HgGdRbS₃ [Cmcm, No. 63] by r2SCAN+rVV10 -> computed energy gap 2.27 eV
barium tetratitanate (BaTi₄O₉) [Pmmn, No. 59] by r2SCAN meta-GGA -> computed energy gap 3.22 eV; vs observed: band gap 3.7 eV
ZnMg₄Se₅ [R3m, No. 160] by DD-r2SCANH with spin-orbit coupling -> computed energy gap 3.71 eV
Pa₂NdO₆ [P3̄m1, No. 164] by HSE06 hybrid DFT (remark: 4f levels left out) -> computed energy gap 0.88 eV
GaHgSbTe [R3m, No. 160] by HSE06 hybrid DFT -> computed energy gap 0.15 eV
MoAs₂O₆ [Fmm2, No. 42] by HSE06 hybrid DFT -> computed energy gap 2.99 eV
BaSi2-type strontium digermanide by HSE06 hybrid DFT -> computed energy gap 0.77 eV
double perovskite SnMgLa₂O₆ by HSE06 hybrid DFT -> computed energy gap 5.87 eV
Cu2SiSe3 [Cc] by r2SCANh -> computed energy gap 1.38 eV
cryolite-type Na3YF6 [P21/c] by r2SCAN+rVV10 -> computed energy gap 7.54 eV
CdHg₂I₆ [C2/c, No. 15] by G0W0 with spin-orbit coupling -> computed energy gap 2.85 eV
Gd₄N₂S₃ [C2/m, No. 12] by HSE06 hybrid DFT -> computed energy gap 2.22 eV
W₂O₁₁P₂ [P2₁/m, No. 11] by HSE06 hybrid DFT -> computed energy gap 3.83 eV
CaGeP₂O₈ [C2/c, No. 15] by HSE06 hybrid DFT -> computed energy gap 6.44 eV
CaY2O4 [Fd-3m] by DD-r2SCANH with spin-orbit coupling -> computed energy gap 7.16 eV
Li3PS4 [I-42m] by r2SCAN+rVV10 -> computed energy gap 3.25 eV
Ag₄TeSe₅ [P1̄, No. 2] by HSE06 hybrid DFT -> computed energy gap 0.84 eV
BaMg(BO3)F [P-6] by HSE06 hybrid DFT -> computed energy gap 5.97 eV
IrSnSe [P2₁/c, No. 14] by HSE06 hybrid DFT -> computed energy gap 0.91 eV
NbTl₂OF₅ [I4mm, No. 107] by HSE06+D3 -> computed energy gap 5.64 eV
Ag2HgSiTe2S2 [C2] by an optimally tuned hybrid with spin-orbit coupling -> computed energy gap 1.35 eV
TiY₂O₅ [Cmc2₁, No. 36] by HSE06 hybrid DFT -> computed energy gap 5.09 eV
ZrCaGeO₅ [P1̄, No. 2] by evGW0 -> computed energy gap 6.76 eV
hexagonal Laves phase zirconium dialuminide by r2SCAN meta-GGA -> computed energy gap 0.00 eV; vs observed: band gap 0 eV (a metal, no gap)
AgMgGaTe3 [C2221] by HSE06+D3 -> computed energy gap 1.94 eV
GaTa [P4/mmm, No. 123] by r2SCAN meta-GGA -> computed energy gap 0.00 eV
NbRbN₂ [Pbca, No. 61] by r2SCAN meta-GGA -> computed energy gap 2.37 eV
hexagonal delafossite CuYO₂ by an optimally tuned hybrid with spin-orbit coupling -> computed energy gap 4.61 eV; vs observed: CuYO2 (phase not stated): optical gap 3.5 eV
Al₃InSb₄ [P4̄3m, No. 215] by HSE06 hybrid DFT -> computed energy gap 1.51 eV
zinc orthostannate (Zn₂SnO₄) [P4₃22, No. 95] by HSE06 hybrid DFT -> computed energy gap 3.26 eV
Ca12Ga14O33 [I-4] by r2SCAN meta-GGA -> computed energy gap 1.88 eV
SmLiO₂ [P2₁/c, No. 14] by HSE06 hybrid DFT (remark: 4f levels left out) -> computed energy gap 5.20 eV